First-principles data

Compound & Symmetry & System & Theory & Distance from the Nb atom to its nearest neighbour, C (charge 0) [Å] & Displacement of the Nb atom from the lattice site (charge 0) [Å] \\
\hline
3C-silicon carbide & F-43m, #216 & Nb substituting for Si (Nb(Si)) & r2SCAN & 2.03 & 0.07 \\